First-principles data

Mn<sub>2</sub>Ti<sub>3</sub>O<sub>8</sub> (space group C2/m) by PBEsol, on the structure from r2SCAN+U -> electronic permittivity in PBEsol 6.73
SrCrO4 (space group P21/c) by PBEsol, on the structure from r2SCANh -> electronic permittivity in PBEsol 3.58
CaLaCrTiO<sub>6</sub> (space group Pc) by PBEsol, on the structure from r2SCAN+U -> electronic permittivity in PBEsol 7.28
Ba<sub>2</sub>V<sub>3</sub>O<sub>9</sub> (space group P2<sub>1</sub>) by PBEsol, on the structure from r2SCAN+U -> electronic permittivity in PBEsol 4.28